DFT results

We ran r2SCAN+rVV10//rev-vdW-DF2 on the SiCl₂CH₂CHCH₂ adsorbate on the Co/Si-terminated CoSi(100) facet (remark: the same calculation in rev-vdW-DF2 missed its lab check; the slab's lower magnetic state isn't used) and found that its formation energy (gas-phase reference states: CH₄, SiH₄, HCl, H₂) is -1.01 eV.

We ran harmonic transition-state theory on rev-vdW-DF2 on the reaction WHCl5* → WCl5* + H* on W(110) (remark: this method missed its lab check on barriers; a pose with a barely broken bond is lower; the saddle is mainly another motion than the bond's breaking) and found that its log10 of the rate constant of the forward reaction in s⁻¹ at 200 °C is 13.0, its log10 of the rate constant of the forward reaction in s⁻¹ at 300 °C is 13.0 and its log10 of the rate constant of the forward reaction in s⁻¹ at 400 °C is 13.0.

When an extra Co atom in borosilicate glass with four B to 15 Si (ensemble mean over amorphous models, lowest-energy site in each) is calculated with PBEsol on r2SCAN geometries (remark: not checked against measurements; the glass is a bond-switching model), the (+1/+2) level relative to the valence band maximum is 1.31 eV.

We ran DFT-PBEsol on the band of the bend of OH bonded to Si (the lower in wavenumber of 2 such; one mode per cell) at the reacting site before the step O-H* + Hf(OMe)4 → O-Hf(OMe)3* + MeOH on α-cristobalite SiO₂(101) surface with 4.9 single silanol groups per nm² (cell area 1.6 nm²) (remark: not checked against measurements) and found that its absolute IR intensity A per cell (E-field perpendicular to the surface) is 150 km/mol.